First-principles data

formula  space group  system  method  remark  result
all-amorphous La2O3-on-HfO2 stack  -  O atom (bonded to 4 La at 2.37 to 2.52 Å; 2.7 Å from the defect's centre; 3.1 Å into the amorphous La2O3 from the interface) at an O vacancy (charge +1; spin moment 1 μB; 3.5 Å into the amorphous La2O3 from the interface) in a stack  PBEsol ΔSCF on HSE06 geometries  atoms' shifts narrowly missed their lab check; one small model of the interface  initial-state part of the O 1s shift (relative to the same atom without the defect) 0.13 eV; final-state (screening) part of the O 1s shift (relative to the same atom without the defect) -0.07 eV
amorphous SiO2 with 4.1 OH per nm²  -  surface O atom (bonded to Si, and to Sb of the adsorbate; accepting an H bond from O; 0.7 Å below the adsorbate-free surface's top heavy atom; one of 2 alike) beside the adsorbed product of the step O-H* + O-Sb(NMe2)2* → (O)2Sb(NMe2)* + HNMe2 (earlier: Sb(NMe2)3 binds at O-H and loses NMe2 as HNMe2), coverage 0.69 per nm²  r²SCAN ΔSCF on r²SCAN+rVV10 geometries  its lab check passed, but had no case like this; one small patch, and a learned potential made the glass; the surface is metastable, as it has a lower form; the product may have lower forms  initial-state part of the O 1s shift (relative to the substrate's own line) -0.70 eV
clean (-111) face of HfO2 in the monoclinic phase  -  O atom (bonded to H and O; donating an H bond to O) of intact adsorbed H2O2, 0.76 nm⁻² coverage  r²SCAN ΔSCF on r²SCAN+rVV10 geometries  not checked against measurements; at best metastable, as a reacted form is lower  initial-state part of the O 1s shift (relative to O bonded to H and O in gaseous H2O2) -0.19 eV
beta-gallia  C2/m  Re substitutional on Ga, charge +4, on the Ga site with 4 O at 1.84 to 1.87 Å, atom: O with 1 Re at 1.74 Å, 1.7 Å from the defect  r²SCAN ΔSCF  such values missed their lab check  initial-state part of the O 1s shift (relative to the same site in the perfect crystal) 3.58 eV